Calculated properties

r²SCAN predicts that monoclinic strontium lutetium oxide (P2/m, monoclinic) has a net moment of 0.00 μB/atom.
r²SCAN gives SrTiF5 (P212121) (remark: the magnetic order is undecided) a net moment of 0.14 μB/atom.
r2SCAN+D3 predicts that monoclinic trifluorophosphine sulfide (P21/c, monoclinic) has a net moment of 0.00 μB/atom.
HSE06 predicts that cotunnite-type SrH2 (Pnma) has a net moment of 0.00 μB/atom.